Calculated properties

With DFT-PBEsol, we obtain for Nb2O5Sr (#141) a formation enthalpy of -2.8 eV atom⁻¹.
With DFT-r2SCAN, we obtain for BeC4Sc3 (#71) a net magnetic moment μ of 0.0 Bohr magnetons per atom.
With r²SCAN+rVV10, we obtain for ordered LiI0.5Br0.5 (#33) a formation enthalpy of -1.5 eV atom⁻¹.
Calculations on Ra2TlBi2 (Immm) with r²SCAN+rVV10 yield a formation enthalpy of -0.7 eV atom⁻¹.
With DFT-HSE06, we obtain for AlBN2 (#26) a theoretical energy band gap of 5.5 eV.
Calculations on CsCl-type BrTl (#221) (carriers: electrons) with full matrix elements in PBEsol, on HSE06's bands yield an electron mobility μ_e (full matrix elements) of 51 cm² V⁻¹ s⁻¹.
Calculations on CCaI3NS (#11) with r²SCAN+rVV10 yield a theoretical energy band gap of 1.0 eV.
With DFT-r2SCAN, we obtain for AgBiCu2Te4 (#121) a calculated density of 6.53 g/cm^3, a formation energy with respect to competing phases of 66 meV atom⁻¹, an atomisation energy per atom of 2.83 eV atom⁻¹ and a DOS(E_F) of 0.52 per eV per atom.
Calculations on BaHNiP (#123) with DFT-r2SCAN yield a formation enthalpy of -0.8 eV atom⁻¹.
With DFT-HSE06, we obtain for CaCdS2 (#123) a net magnetic moment μ of 0.0 Bohr magnetons per atom.
With DFT-r2SCAN, we obtain for OV (#59) a calculated density of 5.72 g/cm^3 and an atomisation energy per atom of 5.98 eV atom⁻¹. Experimentally, OV (NaCl structure, Fm-3m) has a density of 5.6 g/cm³ (about 15% Schottky vacancies, pyknometry). Experimentally, OV (cubic, Fm-3m) has a cohesive energy of 6.1555 eV per atom (0 K).
With r²SCAN+rVV10, we obtain for B2Ge3O6 (#167) a conduction-band effective mass of 2.84 m_0.